Simulation summary

formula; symmetry; case; method; lattice thermal conductivity along the c axis at room temperature (BTE, r2SCAN) [W m⁻¹ K⁻¹]
CdKAs; P4/nmm, No. 129; temperature: 300; r²SCAN; 0.99